{"formula": "orthorhombic AgInTe2", "sg": "Pmn21", "xc": "optB88-vdW", "DOS within ~0.4 eV of EF [states/eV per atom]": 0.147}
{"formula": "tetragonal Sc3Ru2Co", "sg": "P4/mmm", "xc": "r²SCAN", "DOS within ~0.4 eV of EF [states/eV per atom]": 0.652}
{"formula": "rhombohedral Po3P2", "sg": "R-3m", "xc": "MVS", "remark": "doubtful", "DOS within ~0.4 eV of EF [states/eV per atom]": 0.312}
{"formula": "rhombohedral CrMoGe2O4", "sg": "R-3m", "case": "1/1 superlattice", "xc": "PBEsol", "remark": "doubtful: the average over energy may be far from the value at the Fermi level itself, and can even change the other way", "DOS within ~0.4 eV of EF [states/eV per atom]": 0.383, "spin polarization ratio near the Fermi energy [%]": 36.71}
{"formula": "hexagonal AlSb", "sg": "P63/mmc", "xc": "r²SCAN", "DOS within ~0.4 eV of EF [states/eV per atom]": 0.319}
{"formula": "orthorhombic Co2PtNi3", "sg": "Amm2", "xc": "r²SCAN", "DOS within ~0.4 eV of EF [states/eV per atom]": 1.039, "spin polarization ratio near the Fermi energy [%]": -71.98, "largest single-site spin moment (m_max) [Bohr magnetons]": 1.997}
{"formula": "tetragonal NiPdB", "sg": "P4/nbm", "case": "2/2 superlattice", "xc": "r²SCAN", "DOS within ~0.4 eV of EF [states/eV per atom]": 0.519}
{"formula": "rhombohedral Cu3Ni3Li2", "sg": "R-3m", "case": "1/1 superlattice", "xc": "LAK", "DOS within ~0.4 eV of EF [states/eV per atom]": 0.727}
{"formula": "orthorhombic Ta2Nb2FePt", "sg": "Cmmm", "case": "2/2 superlattice", "xc": "HISS+SOC", "DOS within ~0.4 eV of EF [states/eV per atom]": 0.612}
{"formula": "ZrTiTa2V4Ge4", "sg": "Pmm2", "case": "1 + 1 superlattice", "xc": "r²SCAN", "DOS within ~0.4 eV of EF [states/eV per atom]": 0.463}
{"formula": "orthorhombic Zr3CuAuIn", "sg": "Pmma", "case": "2/2 superlattice", "xc": "PBEsol", "DOS within ~0.4 eV of EF [states/eV per atom]": 0.875}
{"formula": "tetragonal NbSiAs", "sg": "P4/nmm", "xc": "MGGAC", "DOS within ~0.4 eV of EF [states/eV per atom]": 0.224}
{"formula": "cubic FeCoRuGe", "sg": "F-43m", "case": "1/1 superlattice", "xc": "TM", "DOS within ~0.4 eV of EF [states/eV per atom]": 0.612, "spin polarization ratio near the Fermi energy [%]": -27.81, "largest single-site spin moment (m_max) [Bohr magnetons]": 2.950}
{"formula": "trigonal PdPt2NiGe2", "sg": "P3m1", "xc": "PBEsol", "DOS within ~0.4 eV of EF [states/eV per atom]": 0.366}
{"formula": "Pt10SnPb", "sg": "Pmma", "case": "2 + 2 superlattice", "xc": "HSE06", "DOS within ~0.4 eV of EF [states/eV per atom]": 0.628}
{"formula": "tetragonal Ti2MoCu", "sg": "P4/mmm", "xc": "PBEsol", "DOS within ~0.4 eV of EF [states/eV per atom]": 0.959}